Calculated properties

trigonal Co2Ta3Nb3S12 (space group #150) was studied in PET-OMat-S (machine-learned potential), where its E_form equals -1.0 eV atom⁻¹.
A neutral Li-on-Co antisite (Li(Co)) in tetragonal LiSr2CoN2 (space group #136) (24-atom cell) was studied in LDA, where its M_tot per cell equals 6 μ_B and its largest atomic spin magnetic moment equals 1.467 μ_B.